Calculated properties

ωB97X-D3(BJ) gives the gas-phase oxidative addition WCp2 + HBr → WHCp2Br a Hirshfeld partial charge on W in the reaction product of 0.25 e.